DFT results

transition-state theory on HSE06-D3(BJ)//r²SCAN+rVV10 with a ωB97M-V cluster correction run on 2×1-reconstructed Si(001), otherwise H-terminated, reaction Si3H8(g) → Si2H5* + SiH3* (dissociative adsorption) at the two atoms of one dimer (bare Si and bare Si), periodic surface cell, 2.36 nm² (remark: r2SCAN+rVV10 missed its lab check on barriers; a lower path may exist) finished: common logarithm of the rate constant in s⁻¹ for the adsorbed reactant to cross the barrier at 800 °C = 9.4, common logarithm of the rate constant in s⁻¹ for the adsorbed reactant to cross the barrier at 1000 °C = 10.0
transition-state theory on ωB97M-V//r²SCAN+rVV10 run on β-phase Si3N4(0001) with surface group densities of 6.0 nm⁻² (NH2) and 6.0 nm⁻² (NH), reaction N-H* + Ta(NMe2)5 → N-Ta(NMe2)4* + HNMe2 (first ligand exchange), periodic surface cell, 1.50 nm² (remark: r2SCAN+rVV10 missed its lab check on barriers) finished: common logarithm of the rate constant in s⁻¹ for the adsorbed reactant to cross the barrier at 100 °C = -7.7, common logarithm of the rate constant in s⁻¹ for the adsorbed reactant to cross the barrier at 200 °C = -3.5, common logarithm of the rate constant in s⁻¹ for the adsorbed reactant to cross the barrier at 300 °C = -0.7, common logarithm of the rate constant in s⁻¹ for the adsorbed reactant to cross the barrier at 400 °C = 1.3